compound	space group	functional	result	experiment
trigonal Cd2HgZn3S6	P3m1	r2SCAN	lowest optical-branch frequency at the BZ center (negative for an imaginary mode) 22.78 cm^-1; κ_l,avg (300 K) 2.682 W/(m K); lattice thermal conductivity perpendicular to the c axis at 300 K 3.429 W/(m K); mean phonon thermal conductivity κ_ph at 300 K, excluding phonon-isotope scattering 2.747 W/(m K)	-
trigonal BeSe (beryllium selenide)	P-3m1	HSE06+D3	calculated direct band gap 5.245 eV	BeSe (zincblende, F-43m): smallest direct gap = 5.5 eV (direct gap at zone centre)